DFT results

[LC-ωPBE-D3(BJ)/SMD//B3LYP-D4] the aqueous cleavage of the Si-N bond of Si(OH)3-NH2 (a cluster model of silicon nitride) by water (helped by acetic acid), 3 further explicit waters, etchant at 1 mol/L, associative path (remark: this method missed its lab check; ωB97M-V's Si-N barriers are far below those from measured etch rates): free energy of activation ΔG_act (25 °C, max. rise from reactants or any prior minimum) = 18.6 kJ/mol, common logarithm of the transition-state theory (TST) rate per bond per second in 1 molar etchant at 25 °C = 9.5
[ωB97M-V/C-PCM//B3LYP-D4] acid-assisted hydrolytic rupture of the Si–Br bond in Si(SiH3)3–Br (a cluster mimicking halogen-etched silicon) by the H3O⁺ ion in aqueous media, associative attack at 1 molar etchant, with 3 more water molecules included explicitly (remark: this method missed its lab check; rough, as its top isn't a saddle; probably too high, as the hydronium must stay beside the bond): free energy of activation ΔG_act (25 °C, max. rise from reactants or any prior minimum) = 95.9 kJ/mol, common logarithm of the transition-state theory (TST) rate per bond per second in 1 molar etchant at 25 °C = -4.0
[ωB97M-V/C-PCM//B3LYP-D4] Si–O bond cleavage in Si(OH)2F-OSiH3 (SiO2 cluster model) by OH⁻ and N(CH3)4⁺ in aqueous solution, microsolvated by 3 additional H2O, c(preassociated etchant) = 1 mol/L, competing associative path, not the lowest path found (remark: this method missed its lab check): free energy of activation ΔG_act (25 °C, max. rise from reactants or any prior minimum) = 55.2 kJ/mol
[PBE0-D3(BJ)/SMD//B3LYP-D4] aqueous oxidation of the Ge-H bond of GeH(GeH3)2-H (a cluster model of germanium) by H2O2 with HCl, 3 extra explicit H2O, preassociated etchant at 1 mol/L, concerted oxidation (remark: this method missed its lab check; B3LYP-D4 and ωB97M-V disagree, so the saddle may be misplaced; ωB97M-V's barriers for Ge and SiGe are far above those from measured etch rates): free energy of activation ΔG_act (25 °C, max. rise from reactants or any prior minimum) = 104.0 kJ/mol, log₁₀(k_TST/s⁻¹) per bond (25 °C, [preassociated etchant] = 1 M) = -5.4
[ωB97M-V/C-PCM//B3LYP-D4] the aqueous cleavage of the Si-N bond of Si(CH2SiH3)(OH)2-NHSiH3 (a cluster model of SiCN) by OH⁻, 3 further explicit waters, etchant at 1 mol/L, an alternative to the lowest path found, associative path (remark: this method missed its lab check; ωB97M-V's Si-N barriers are far below those from measured etch rates): free energy of activation ΔG_act (25 °C, max. rise from reactants or any prior minimum) = 74.8 kJ/mol
[ωB97M-V/C-PCM//B3LYP-D4] aqueous cleavage of the Si-O bond of Si(OSi(OH)3)2(OH)-OSi(OH)3 (a cluster model of SiO2) by F⁻, associative attack at 1 molar etchant, with 3 more water molecules included explicitly (remark: this method missed its lab check): free energy of activation ΔG_act (25 °C, max. rise from reactants or any prior minimum) = 57.6 kJ/mol, common logarithm of the transition-state theory (TST) rate per bond per second in 1 molar etchant at 25 °C = 2.7
[ωB97M-V/C-PCM//B3LYP-D4] the aqueous cleavage of the In-O bond of In(OH)2(H2O)-OSn(OH)3 (a cluster model of an oxide of In, Ga, Zn or Sn, such as IGZO or ITO) by OH⁻, 3 further explicit waters, etchant at 1 mol/L, hydrolysis (remark: this method missed its lab check; the metal has fewer neighbors than in many solids, so may react far more easily than its film; the metal may hold too few waters; ωB97M-V's barriers on metals are below measured ones; forms with a further bridge, which can be much lower, were left out): free energy of activation ΔG_act (25 °C, max. rise from reactants or any prior minimum) = 46.9 kJ/mol, common logarithm of the transition-state theory (TST) rate per bond per second in 1 molar etchant at 25 °C = 4.6
[r2SCAN-D4/SMD//B3LYP-D4] HF-mediated Si–N bond breaking with H3O⁺ participation in the Si(OH)F2-NHSiH3 cluster model of SiN_x in aqueous media, microsolvated by 3 additional H2O, c(preassociated etchant) = 1 mol/L, competing associative path, not the lowest path found (remark: this method missed its lab check; rough, as a constrained structure stands in for a saddle; ωB97M-V's Si-N barriers are far below those from measured etch rates): free energy of activation ΔG_act (25 °C, max. rise from reactants or any prior minimum) = 47.3 kJ/mol
[DLPNO-CCSD(T)/CBS//B3LYP-D4 plus ωB97M-V/SMD solvation] Si-Si bond cleavage in Si(SiH3)(OH)2-SiH3 (a cluster model of silicon) by OH⁻ in aqueous solution, associative attack at 1 molar etchant, with 3 more water molecules included explicitly (remark: this method missed its lab check): free energy of activation ΔG_act (25 °C, max. rise from reactants or any prior minimum) = 51.3 kJ/mol, common logarithm of the transition-state theory (TST) rate per bond per second in 1 molar etchant at 25 °C = 3.8
[PBE0-D3(BJ)/SMD//B3LYP-D4] aqueous cleavage of the As-O bond of As(OH)2-OAs(OH)2 (a cluster model of the native oxide of a III-V compound of As) by H3PO4, extra explicit H2O: 3, etchant: 1 mol/L, pathway: direct, no adduct (remark: this method missed its lab check): free energy of activation ΔG_act (25 °C, max. rise from reactants or any prior minimum) = 59.8 kJ/mol, common logarithm of the transition-state theory (TST) rate per bond per second in 1 molar etchant at 25 °C = 2.3
[PBE0-D3(BJ)/SMD//B3LYP-D4] the aqueous cleavage of the Si-N bond of Si(NH2)F2-N(SiH3)2 (a cluster model of silicon nitride) by HF with H3O⁺, 3 further explicit waters, etchant at 1 mol/L, its parts already together, associative path (remark: this method missed its lab check; probably overstates the barrier, as another protonated group would leave first; ωB97M-V's Si-N barriers are far below those from measured etch rates): free energy of activation ΔG_act (25 °C, max. rise from reactants or any prior minimum) = 31.0 kJ/mol, log₁₀(k_TST/s⁻¹) per bond (25 °C, [preassociated etchant] = 1 M) = 7.4
[ωB97M-V/SMD//B3LYP-D4] aqueous reaction Al(OH)2(H2O)-OSi(OH)3 + Cl⁻ (Al–O cleavage, Al silicate cluster model), 3 additional explicit waters, etchant concentration 1 mol/L, via initial coordination of the entering group to the metal (remark: this method missed its lab check; the metal has fewer neighbors than in many solids, so may react far more easily than its film; the metal may hold too few waters; ωB97M-V's barriers on metals are below measured ones; forms with a further bridge, which can be much lower, were left out): free energy of activation ΔG_act (25 °C, max. rise from reactants or any prior minimum) = 55.4 kJ/mol, common logarithm of the transition-state theory (TST) rate per bond per second in 1 molar etchant at 25 °C = 3.1
[r2SCAN-D4/SMD//B3LYP-D4] wet-chemical oxidation by aqueous HO2⁻ of the Si-H bond in Si(OH)2F-H, stepwise oxidation mechanism, 3 additional explicit waters, etchant concentration 1 mol/L (remark: this method missed its lab check): free energy of activation ΔG_act (25 °C, max. rise from reactants or any prior minimum) = 31.8 kJ/mol, common logarithm of the transition-state theory (TST) rate per bond per second in 1 molar etchant at 25 °C = 7.2
[r2SCAN-D4/SMD//B3LYP-D4] Ge–Cl bond cleavage in Ge(OH)3-Cl by H3PO4 in aqueous solution, associative attack at 1 molar etchant, with 3 more water molecules included explicitly (remark: this method missed its lab check): free energy of activation ΔG_act (25 °C, max. rise from reactants or any prior minimum) = 20.4 kJ/mol, common logarithm of the transition-state theory (TST) rate per bond per second in 1 molar etchant at 25 °C = 9.2
[ωB97M-V/SMD//B3LYP-D4] aqueous-phase hydrolysis of the Si-O linkage by H3O⁺ in the Si(OH)2F-OSiH3 cluster representing SiO2, associative alternative to the lowest reaction path identified, at 1 M etchant with 2 more explicit waters (remark: this method missed its lab check; the vibrations don't confirm a saddle; probably too high, as the hydronium must stay beside the bond): free energy of activation ΔG_act (25 °C, max. rise from reactants or any prior minimum) = 81.9 kJ/mol
[ωB97M-V/C-PCM//B3LYP-D4] the aqueous cleavage of the Hf-O bond of HfF3-OSi(OH)3 (a cluster model of a silicate of Hf) by acid hydrolysis with H3O⁺, 3 further explicit waters, etchant at 1 mol/L, hydrolysis (remark: this method missed its lab check; the metal has fewer neighbors than in many solids, so may react far more easily than its film; the metal may hold too few waters; ωB97M-V's barriers on metals are below measured ones; forms with a further bridge, which can be much lower, were left out): free energy of activation ΔG_act (25 °C, max. rise from reactants or any prior minimum) = 31.1 kJ/mol, common logarithm of the transition-state theory (TST) rate per bond per second in 1 molar etchant at 25 °C = 7.4
[LC-ωPBE-D3(BJ)/SMD//B3LYP-D4] F⁻ attack on a SiH2F-GeH3 cluster representing SiGe with Si–Ge bond rupture in aqueous medium, associative attack at 1 molar etchant, with 3 more water molecules included explicitly (remark: this method missed its lab check; ωB97M-V's barriers for Ge and SiGe are far above those from measured etch rates): free energy of activation ΔG_act (25 °C, max. rise from reactants or any prior minimum) = 72.0 kJ/mol, common logarithm of the transition-state theory (TST) rate per bond per second in 1 molar etchant at 25 °C = 0.2
[ωB97M-V/SMD//B3LYP-D4] H3O⁺-assisted cleavage of the Si-O bond in the HSQ model cluster SiH2(OSiH3)-OSiH3 by aqueous HF, reactants plus 3 explicit H2O, preformed etchant complex conc. 1 M, associative mechanism (remark: this method missed its lab check): free energy of activation ΔG_act (25 °C, max. rise from reactants or any prior minimum) = 65.6 kJ/mol, log₁₀(k_TST/s⁻¹) per bond (25 °C, [preassociated etchant] = 1 M) = 1.3
[ωB97M-V/C-PCM//B3LYP-D4] aqueous cleavage of the Si-O bond of Si(CH=CH2)(OH)2-OSiH3 (a cluster model of a low-k film or a silane's monolayer) by H3PO4, associative alternative to the lowest reaction path identified, at 1 M etchant with 3 more explicit waters (remark: this method missed its lab check): free energy of activation ΔG_act (25 °C, max. rise from reactants or any prior minimum) = 93.1 kJ/mol
[PBE0-D3(BJ)/SMD//B3LYP-D4] silicon oxidation by aqueous Cl2 in the cluster approximation (Si-Si bond of SiH2(SiH3)-SiH3), oxidation by a one-step mechanism, 1 mol dm⁻³ etchant, 3 explicit water molecules added (remark: this method missed its lab check): free energy of activation ΔG_act (25 °C, max. rise from reactants or any prior minimum) = 86.0 kJ/mol, common logarithm of the transition-state theory (TST) rate per bond per second in 1 molar etchant at 25 °C = -2.3
[PBE0-D3(BJ)/SMD//B3LYP-D4] Si-Si bond cleavage in Si(SiH3)F2-SiH3 (a cluster model of silicon) by OH⁻ in aqueous solution, associative attack at 1 molar etchant, with 3 more water molecules included explicitly (remark: this method missed its lab check): free energy of activation ΔG_act (25 °C, max. rise from reactants or any prior minimum) = 41.2 kJ/mol, common logarithm of the transition-state theory (TST) rate per bond per second in 1 molar etchant at 25 °C = 5.6
[ωB97M-V/SMD//B3LYP-D4] the aqueous cleavage of the Nb-N bond of NbO(OH)2-NHNbO(OH)2 (a cluster model of the oxidised surface of a nitride of Nb) by H3PO4, 3 further explicit waters, etchant at 1 mol/L, an alternative to the lowest path found, a path on which the metal first binds the new group (remark: this method missed its lab check; the metal has fewer neighbors than in many solids, so may react far more easily than its film; the metal may hold too few waters; ωB97M-V's barriers on metals are below measured ones; forms with a further bridge, which can be much lower, were left out): free energy of activation ΔG_act (25 °C, max. rise from reactants or any prior minimum) = 37.2 kJ/mol
[ωB97M-V/C-PCM//B3LYP-D4] aqueous oxidation of the Si-Si bond of SiH2-SiH2 in the ring SiH2(SiH2)4 (a cluster model of amorphous silicon) by HO2⁻, +3 explicit H₂O, c(etchant) = 1 mol/L, stepwise oxidation, alternative to the most favorable path found (remark: this method missed its lab check): free energy of activation ΔG_act (25 °C, max. rise from reactants or any prior minimum) = 46.1 kJ/mol
[LC-ωPBE-D3(BJ)/SMD//B3LYP-D4] aqueous cleavage of the Si-N bond of SiH(NH2)2-NHSiH3 (a cluster model of hydrogen-rich nitride or polysilazane) by F⁻, associative attack at 1 molar etchant, with 3 more water molecules included explicitly (remark: this method missed its lab check; ωB97M-V's Si-N barriers are far below those from measured etch rates): free energy of activation ΔG_act (25 °C, max. rise from reactants or any prior minimum) = 78.0 kJ/mol, common logarithm of the transition-state theory (TST) rate per bond per second in 1 molar etchant at 25 °C = -0.9
[ωB97M-V/SMD//B3LYP-D4] aqueous cleavage of the Si-H bond of Si(AsH2)(SiH3)(OH)-H (a cluster model of silicon with arsenic) by HF2⁻, associative attack at 1 molar etchant, with 3 more water molecules included explicitly (remark: this method missed its lab check): free energy of activation ΔG_act (25 °C, max. rise from reactants or any prior minimum) = 57.1 kJ/mol, common logarithm of the transition-state theory (TST) rate per bond per second in 1 molar etchant at 25 °C = 2.8, Eyring log(k2/M⁻¹ s⁻¹) per bond at 25 °C and infinite dilution = 2.8
[LC-ωPBE-D3(BJ)/SMD//B3LYP-D4] Si-O bond breaking by aqueous H3PO4 etchant in a SiF3-OB(OH)2 cluster model of BSG (borosilicate glass), associative attack at 1 molar etchant, with 3 more water molecules included explicitly (remark: this method missed its lab check; rough, as its top isn't a saddle): free energy of activation ΔG_act (25 °C, max. rise from reactants or any prior minimum) = 31.5 kJ/mol, common logarithm of the transition-state theory (TST) rate per bond per second in 1 molar etchant at 25 °C = 7.3
[ωB97M-V/SMD//B3LYP-D4] aqueous Ge(OH)3-OGeH3 + HF reaction (Ge–O cleavage, GeO2 cluster model), associative attack at 1 molar etchant, with 3 more water molecules included explicitly (remark: this method missed its lab check): free energy of activation ΔG_act (25 °C, max. rise from reactants or any prior minimum) = 43.2 kJ/mol, common logarithm of the transition-state theory (TST) rate per bond per second in 1 molar etchant at 25 °C = 5.2, Eyring log(k2/M⁻¹ s⁻¹) per bond at 25 °C and infinite dilution = 5.2
[ωB97M-V/SMD//B3LYP-D4] the aqueous cleavage of the Si-N bond of Si(NHSiH3)3-NH2 (a cluster model of silicon nitride) by HF with acetic acid, 3 further explicit waters, etchant at 1 mol/L, its parts already together, associative path (remark: this method missed its lab check; ωB97M-V's Si-N barriers are far below those from measured etch rates): free energy of activation ΔG_act (25 °C, max. rise from reactants or any prior minimum) = 23.8 kJ/mol, log₁₀(k_TST/s⁻¹) per bond (25 °C, [preassociated etchant] = 1 M) = 8.6
[LC-ωPBE-D3(BJ)/SMD//B3LYP-D4] H3PO4-assisted hydrolysis of the Si–N bond in the silicon nitride cluster model Si(NH2)3-N(SiH3)2 in aqueous solution, associative attack at 1 molar etchant, with 3 more water molecules included explicitly (remark: this method missed its lab check; probably overstates the barrier, as another protonated group would leave first; ωB97M-V's Si-N barriers are far below those from measured etch rates): largest free energy barrier at 25 °C measured from the reactants or any preceding on- or off-pathway minimum = 98.4 kJ/mol, common logarithm of the transition-state theory (TST) rate per bond per second in 1 molar etchant at 25 °C = -4.4
[r2SCAN-D4/SMD//B3LYP-D4] the aqueous cleavage of the Si-N bond of Si(NHSiH3)2(NH2)-NH2 (a cluster model of silicon nitride) by HF with H3O⁺, 3 further explicit waters, etchant at 1 mol/L, its parts already together, an alternative to the lowest path found, associative path (remark: this method missed its lab check; ωB97M-V's Si-N barriers are far below those from measured etch rates): free energy of activation ΔG_act (25 °C, max. rise from reactants or any prior minimum) = 44.5 kJ/mol
[r2SCAN-D4/SMD//B3LYP-D4] the aqueous cleavage of the Ge-O bond of GeH2(GeH3)-OH (a cluster model of germanium) by F⁻, 3 further explicit waters, etchant at 1 mol/L, an alternative to the lowest path found, associative path (remark: this method missed its lab check; rough, as a constrained structure stands in for a saddle): free energy of activation ΔG_act (25 °C, max. rise from reactants or any prior minimum) = 82.1 kJ/mol
[ωB97M-V/C-PCM//B3LYP-D4] silicon–oxygen bond rupture by the combined action of HF and HCl in water for the Si(OSiH3)2(CH3)–OSiH3 cluster representing a low-k organosilicate, reactants plus 3 explicit H2O, preformed etchant complex conc. 1 M, associative mechanism (remark: this method missed its lab check): free energy of activation ΔG_act (25 °C, max. rise from reactants or any prior minimum) = 84.2 kJ/mol, log₁₀(k_TST/s⁻¹) per bond (25 °C, [preassociated etchant] = 1 M) = -2.0